Calculated properties

ordered Rb₀.₅K₀.₅Cl in P4/mmm, #123 (-1.6% uniaxial deformation along [001]) was studied in DFT-PBE, where its min. optical phonon freq. at Γ (imag. as negative) equals 29.35 1/cm, its average high-frequency dielectric constant equals 2.587, its directionally averaged long-wavelength refractive index equals 1.609 and its extraordinary minus ordinary refractive index equals -0.003.